C6H10EuN3O11P2 (C2/c) was studied in r2SCAN+rVV10, where its electron density-of-states effective mass equals 19 m0, its effective density of states at the conduction band edge at room temperature equals 2.1e+21 per cm³, its separation between the lowest conduction band and the next one of the same spin equals 0.01 eV, its hole eff. mass equals 37 m0, its DOS effective mass m*_DOS (holes) equals 18 m0 and its 300 K effective density of valence-band states NV equals 1.9e+21 per cm³.